Formula & Space group & System & Functional & Remark & Energy per atom referenced to the P4/mmm structure [meV/atom] \\
\hline
NaBiTi$_{2}$O$_{6}$ (NBT) & R3 & - & PBE+U & doubtful: it includes the strain energy of another functional's geometry & -16.24 \\
PbSn & Pm-3m & - & PET-OMAD-S (machine-learned potential) & - & -63.47 \\
NaBiTe2 & I41/amd & - & LAK & doubtful: it includes the strain energy of another functional's geometry & -78.75 \\
Sr$_{2}$HfSnO$_{6}$ & P4/mmm & initially P4mm & RPBE & doubtful: it includes the strain energy of another functional's geometry & -0.13 \\
Sr$_{2}$SnTiO$_{6}$ & P4/mmm & initially P4mm & rigid-ion Morse (force field) & - & 0.00 \\
Ba$_{2}$ZrTiO$_{6}$ & Fm-3m & - & DFT-PBE & - & -9.67 \\
MgZnO$_{2}$ & P3m1 & - & rigid-ion Morse (force field) & - & 93.57 \\
HfZrO$_{4}$ (hafnium zirconate) & P2$_{1}$/c & - & MACE-MPA-0 (machine-learned potential) & - & -42.58 \\
CuIn & P4/mmm & input structure: Cmmm, No. 65 & PBE+D3(BJ) & doubtful: it includes the strain energy of another functional's geometry & -0.61 \\
LiCuH2 & I-42d & - & r²SCAN+D3(BJ) & doubtful: it includes the strain energy of another functional's geometry & -77.58 \\
AuIn & Cmmm & - & PET-OMat-S (machine-learned potential) & - & -11.79 \\
Sr$_{2}$ZrTiO$_{6}$ & P4mm & - & SevenNet-0 (machine-learned potential) & - & -5.49 \\
AlAg & Pm-3m & - & DFT-PBEsol & doubtful & 34.14 \\
NiCu & Pm-3m & - & DFT-PBE & doubtful: it includes the strain energy of another functional's geometry & 37.49 \\
CaPbZr$_{2}$O$_{6}$ & P4mm & - & LAK & doubtful: it includes the strain energy of another functional's geometry & -47.81 \\